First-principles data

* bare Ru(0001) versus amorphous Si3N4 with 4.3 NH2 and 4.3 NH per nm², initial uptake of tricarbonyl(2,3-dimethylbutadiene)ruthenium after the inhibitor butanal (100 Pa; a full layer wherever it stays), under 10 Pa of precursor: transition-state theory on optB88-vdW//r2SCAN+rVV10 (no better than guessing on published processes) (remark: r2SCAN+rVV10 missed its lab check on sticking probabilities; first steps on ideal surfaces, not a film's selectivity; one patch of a glass that a learned potential made; the limits are for a further step that takes 1 s or no time; the slab has a lower form; this approach missed its lab check on selectivity; uptake on Ru(0001) may be too high) lower limit of log_10[R_uptake(Ru(0001))/R_uptake(Si3N4)] at 350 °C -1.8, maximum log10 ratio of uptake rates, Ru(0001) over Si3N4, at 350 °C (upper bound) -0.5